## Ca-Pd compound Ca4Pd3 (space group I-43d, No. 220), no spin
DFT-r2SCAN results
ΔH_f: -0.6 eV atom⁻¹

## Mg-Zr compound MgZr8 (space group I4/mmm, No. 139)
DFT-PBEsol results
ΔH_f: 0.0 eV atom⁻¹

## cesium magnesium hydride (Cs3MgH5) (space group I4/mcm, No. 140)
r2SCAN+rVV10 results
ΔH_f: -0.3 eV atom⁻¹

## SbCl3F2 (space group I-4, No. 82)
r2SCAN+D4 results
ΔH_f: -1.5 eV atom⁻¹

## Li4Ni3Ti3O7(TeO6)(TeO3) (space group Cm)
DFT-r2SCAN results
ΔH_f: -2.1 eV atom⁻¹

## strontium ruthenium niobium oxide (Sr2RuNbO6) (space group P21/c, No. 14)
DFT-r2SCAN results
ΔH_f: -2.7 eV atom⁻¹

## 2Ha-TaSe2
optB86b-vdW results
ΔH_f: -0.8 eV atom⁻¹

## tetradymite-type Sb2Te2S
DFT-r2SCAN results
ΔH_f: -0.2 eV atom⁻¹

## β-quartz SiO2
DFT-r2SCAN results
ΔH_f: -3.0 eV atom⁻¹
experiment: SiO2 (phase not stated): formation enthalpy = -911 kJ/mol

## bismuth telluride (Bi16Te3) (space group R-3m, No. 166)
r2SCAN+rVV10 results
ΔH_f: -0.1 eV atom⁻¹

## potassium niobium oxide (KNb3O8) (space group P21/m, No. 11)
DFT-HSE06 results
ΔH_f: -2.7 eV atom⁻¹

## HgCdTeSe (space group R3m)
r2SCANh results
ΔH_f: -0.5 eV atom⁻¹